Task: estimate the PBEsol result for NaPb7S8 (#225).
Answer: density 7.22 g/cm³ and states at Fermi level 0.45 per eV per atom